Computed values

(11-20) ordered Ta0.5Nb0.5N surface (P-6m2, #187), 8.8 Å film; r²SCAN (remark: doubtful: it includes the strain energy of another functional's geometry); surface energy 3.3 J/m2
CoSbO4 (I-4m2), (100) surface, 7.8 Å film; GGA-PBE; surface energy 0.8 J/m2
(111) L12 PtFe3 surface (Pm-3m, #221), 6.5 Å film; r²SCAN (remark: doubtful: it includes the strain energy of another functional's geometry); surface energy 2.1 J/m2
KHg2 (Imma), (110) surface, 6.7 Å film; MACE-MPA-0 (machine-learned potential); surface energy 0.2 J/m2